Calculated properties

At the TASK level, a •N≡Si2Ga dangling bond with an added H, near the interface of Si₃N₄ on polar-face Al₀.₂₅Ga₀.₇₅N (1.4 Å into the amorphous Si3N4 from interface 1, the metal face, (0001), of Al0.25Ga0.75N against Si3N4) (remark: one site in one model; one charge is only metastable; the glass itself may hold the carrier; a lower structure may be missing; involves a charge at which the stack's own anions bond to each other; the defect moves or rebonds away from this site; the carrier is trapped on other atoms nearby; the same calculation in HSE06 missed its lab check) shows a transition level above valence band of Al0.25Ga0.75N (+2/+1) of -0.08 eV.

According to HSE, interstitial O near the interface of SiO₂ on the polar faces of Al₀.₂₅Ga₀.₇₅N (0.5 Å into the amorphous SiO2 from interface 2, the N face, (000-1), of Al0.25Ga0.75N against SiO2, bonded to 1 Ga + 1 Si at charge +2, bonded to 1 Ga + 1 Si at charge -2) (remark: one site in one model; the defect moves or rebonds away from this site; this method missed its lab check) has a transition level above valence band of Al0.25Ga0.75N (+1/0) of 0.97 eV, a transition level below conduction band of Al0.25Ga0.75N (+1/0) of 2.75 eV, a transition level above valence band of amorphous SiO2 (+1/0) of 1.82 eV and a transition level below conduction band of amorphous SiO2 (+1/0) of 5.65 eV.

At the TASK level, N_O near the Al₂O₃/Al₀.₂₅Ga₀.₇₅N(0001) interface (2.9 Å into the amorphous Al2O3 from interface 2, the N face, (000-1), of Al0.25Ga0.75N against Al2O3, at a site bonded to 3 Al) (remark: one site in one model; a metastable level in HSE06; not converged with the cell's size; its depth differs with its charge; the same calculation in HSE06 missed its lab check) shows a transition level above valence band of Al0.25Ga0.75N (+2/+1) of 0.95 eV.